DFT results

Compound	Space group	Theory	Remark	Enthalpy of mixing ΔH_mix from the I4/m end members Ba2CaTcO6 and Sr2CaTcO6 [meV/atom]
BaSr3Ca2Tc2O12	P-4	hybrid DFT (HSE06)	doubtful: it includes the strain energy of another functional's geometry	5.200